Calculated properties

ScCo4Ru (F-43m) by r2SCAN → scandium site moment -0.32 μ_B, cobalt site moment 1.92 μ_B, ruthenium site moment 1.48 μ_B
FeGe$_{4}$Ni$_{15}$ (P4/mmm) by r2SCAN → iron site moment 3.25 μ_B